First-principles data

crystal; system; theory; remark; ²H quadrupole coupling C_Q (eQV_zz/h) [MHz]; quadrupolar asymmetry parameter η_Q
amorphous InGaZnO4 cooled from the melt at 270 K/ps; "H atom (of a hydroxyl; nearest O at 0.969 and 2.31 Å; its O has Ga at 1.83 Å (which has 4 O)) at interstitial H (charge -1; as a hydroxyl; nearest metals Ga at 2.3 Å, Ga at 2.8 Å, In at 3.3 Å, In at 3.3 Å and In at 3.6 Å)"; LAK on r2SCAN geometries; "such values missed their lab check, which had only other elements; a learned potential made the glass; metals trap two of the electrons, and in HSE06 such forms are almost never as stable as charge +1"; 0.297; 0.05